{"formula": "the gas-phase dissociation Zn(OH)(iPr-amd)⁻ → Zn(iPr-amd)⁻ + OH", "case": "iPr-amd: N,N'-diisopropylacetamidinato", "xc": "ωB97M-V//ωB97X-D3(BJ)", "remark": "not checked against measurements; the ion is at best metastable; a dipole-bound anion wouldn't show in this basis", "dissociation energy (T = 0 K) [eV]": 3.05}
{"formula": "amorphous phase of Zn2SiO4", "case": "reaction Si-O + H2O → Si-OH + H-O of one molecule with one Si-O bond, at a 1.66 Å scissile bond chosen as representative, where the attacked silicon has 4 O ligands and the leaving oxygen binds 2 Si and 1 Zn at 120° and 121° to the bond", "xc": "PBE0-D3(BJ) on r2SCAN+rVV10 geometries", "remark": "the same calculation in r2SCAN+rVV10 missed its lab check on reaction energies; a learned potential made the glass; other bonds change too; the search is unsure in glasses with a metal; includes a lasting rearrangement of the glass", "ΔE_r with respect to the isolated gas molecule and the empty glass host (exothermic if < 0) [eV]": 0.56}
{"formula": "isolated slab with 8 metal-atom layers built from bulk ferroelectric Pca21 Hf0.5Zr0.5O2 in the (110) orientation", "case": "P ∥ c, alt. Hf/Zr planes, O swapped for NH on both sides, 1 per side per 37 Å²", "xc": "one-shot HSE06 on r2SCAN+rVV10 orbitals and geometries", "remark": "not checked against measurements; sensitive to the arrangement of H; the k-mesh can miss a band edge", "χ (bulk CBM, two-surface average) [eV]": 0.96}
{"formula": "gas-phase reaction MoOCl3 → MoCl3 + O", "xc": "r2SCAN+rVV10//PBE0-D3(BJ)", "remark": "not checked against measurements", "ΔH_rxn at 298 K [kJ/mol]": 618.2}
{"formula": "Si dangling bond (three O back bonds) near the SiO2/Si(001) interface (model 2)", "case": "2.6 Å into the amorphous SiO2 from interface 1, total charge 0, reaction: Si-H + H′2 → Si-H′ + HH′", "xc": "RPBE + transition-state theory with a kT/h prefactor", "remark": "one path at one site in one model; the same calculation in HSE06 missed its lab check", "lg(k_f/s⁻¹), ZPE-corrected, at 125 °C": -24.5, "lg(k_f/s⁻¹), ZPE-corrected, at 400 °C": -9.0, "log10(k_rev/s⁻¹) with zero-point energy correction at 125 °C": -22.4, "log10(k_rev/s⁻¹) with zero-point energy correction at 400 °C": -7.8}
{"formula": "Si", "case": "substitutional As atom complexed with the C interstitial (As_Si–C_i), charge 0, spin 1/2, about Cs symmetry, nucleus: As with 1 C at 1.90 Å and 2 Si at 2.34 Å, part of the defect, 1.9 Å from the atom with the most spin", "xc": "DD-PBE0 on HSE06 geometries", "remark": "sensitive to the k-mesh", "C_Q(⁷⁵As) [MHz]": -92.2, "integrated spin magnetization in the atom's Voronoi volume [electrons]": 0.000}
{"formula": "gas-phase reaction Al(NEt2)3 + NH3 → Al(NH2)(NEt2)2 + HNEt2", "xc": "r2SCAN-D4//PBE0-D3(BJ)", "remark": "not checked against measurements; the saddle lies below the separated products; the reactants first form a complex; the barrier from the reactants' complex may be much higher", "Δ‡H (one step, 298 K, from separated reactants) [kJ/mol]": -43.0}
{"formula": "free pair of neutral beryllium and cesium atoms", "case": "lowest-lying state found, measured from the free-atom dissociation limit", "xc": "scalar-relativistic CCSD(T)", "remark": "not checked against measurements", "V(r = 1.5 Å) [eV]": 11.47, "V(r = 1.6 Å) [eV]": 8.527, "V(r = 1.8 Å) [eV]": 5.185, "V(r = 2 Å) [eV]": 3.357, "V(r = 2.2 Å) [eV]": 2.149, "V(r = 2.4 Å) [eV]": 1.349}
{"formula": "lanthanum rhodium silicide La2RhSi3", "sg": "P6/mmm", "case": "r2SCAN-optimized geometry", "xc": "r2SCAN + spin-orbit coupling + Boltzmann transport with a constant mean free path", "remark": "not checked against measurements", "[ρ(B) − ρ(0)]/ρ(0) (orbital, B ⊥ J, mean of three axes, Bλ = 100 T nm) [%]": 4.2, "[ρ(B) − ρ(0)]/ρ(0) (orbital, B ⊥ J, mean of three axes, Bλ = 1000 T nm) [%]": 93, "longitudinal orbital MR ratio [ρ(B) − ρ(0)]/ρ(0) at Bℓ = 100 T nm, three-axis mean [%]": 2.3, "longitudinal orbital MR ratio [ρ(B) − ρ(0)]/ρ(0) at Bℓ = 1000 T nm, three-axis mean [%]": 33}
{"formula": "a-Si3N4 with an areal density of 4.3 per nm² for NH2 and 4.3 per nm² for NH", "case": "MoO2Cl2 adsorbed on a full inhibitor layer of phenol (bound by phenol → C6H5O* + H*; 1.7 per nm²), less one molecule per cell,, lateral cell area: 1.16 nm²", "xc": "HSE06-D3(BJ)//r2SCAN+rVV10", "remark": "not checked against measurements; one patch of a glass that a learned potential made; the slab has a lower form", "adsorption energy for molecular (undissociated) adsorption, negative if favourable [eV]": -1.71}
{"formula": "orthorhombic Hf0.5Zr0.5O2(100) film on an amorphous SiO2 substrate", "case": "Si atom (bonded to 4 O at 1.59 to 1.82 Å; 2.9 Å from the defect's centre; 6.1 Å into the amorphous SiO2 from the interface) at an O vacancy (charge +2; 4.6 Å into the amorphous SiO2 from the interface) in a stack", "xc": "HSE06", "remark": "one small model of the interface; the alloy is an ordered stand-in; atoms move off their sites", "Si IAO charge (ground state) [e]": 1.84}
{"formula": "gaseous Si(iPr)Cl3", "case": "name: trichloro(isopropyl)silane", "xc": "PBE0-D3(BJ)//ωB97X-D3(BJ)", "remark": "not checked against measurements", "first vertical ionization energy [eV]": 10.42, "ionization energy (adiabatic) [eV]": 9.53, "vertical electron detachment energy of the anion [eV]": 2.48}
{"formula": "the reaction CH2C(O)CHCO* → CH2C(CH)O* + CO* on Ni(111)", "xc": "optB88-vdW//rev-vdW-DF2", "remark": "not checked against measurements", "reaction energy for separately adsorbed reactants and products [eV]": -0.40}
{"formula": "MoS2 (3 ML, layer sequence AbA BcB CbC)", "case": "stacking sequence read from the bottom up, capital letters denote anions", "xc": "LDA", "remark": "not checked against measurements", "vdW gap d_vdW between layers 1 and 2 from the bottom (atomic plane to atomic plane) [Å]": 2.893, "vdW gap d_vdW between layers 2 and 3 from the bottom (atomic plane to atomic plane) [Å]": 2.927}
{"formula": "the reaction SiHF* → SiF* + H* on Si-terminated Mo3Si(110)", "xc": "rev-vdW-DF2", "remark": "this method missed its lab check; the top lies below the separated reactants or products", "forward barrier E_a,fwd, referenced to the adsorbed reactant [eV]": 0.19}
{"formula": "Ir monomer on bare AlN(10-10)", "xc": "transition-state theory on r2SCAN+rVV10", "remark": "this method missed its lab check on barriers; assumes that the spin changes freely along the path", "site-to-site jump frequency per path along the easiest direction at 25 °C [s⁻¹]": 3.4e+06, "site-to-site jump frequency per path along the easiest direction at 100 °C [s⁻¹]": 5.1e+07, "site-to-site jump frequency per path along the easiest direction at 250 °C [s⁻¹]": 1.2e+09, "site-to-site jump frequency per path along the easiest direction at 400 °C [s⁻¹]": 6.5e+09}